Sc2ZrN3 (scandium zirconium nitride), thin (001)-oriented layer, approximately 10 Å thick, {110} in cubic notation, with aluminum replacing the outermost scandium
functional: PBEsol
mean distance to the nearest neighbour: 2.081 Å
height between the outermost atoms: 7.636 Å
distance from a replaced site to the nearest atom of the rest of the film: 1.983 Å

Be3ZnO4 (beryllium zinc oxide) in I-42m, (100) surface, 10.0 Å thick
functional: HSE06
mean distance to the nearest neighbour: 1.623 Å
distance between the film's outermost nuclei: 9.760 Å
shortest distance between two atoms: 1.462 Å

Hf4GaSnN2 (hafnium gallium tin nitride) in P-6m2, (11-20) surface, 4.8 Å thick
functional: r2SCAN
mean distance to the nearest neighbour: 2.297 Å
distance between the film's outermost nuclei: 3.161 Å
shortest distance between two atoms: 2.059 Å

Ge1 Ni2 Si1 Ta2(010) surface in Pmc21, 7.1 Å thick
functional: r2SCAN
mean distance to the nearest neighbour: 2.403 Å
distance between the film's outermost nuclei: 5.875 Å
shortest distance between two atoms: 2.285 Å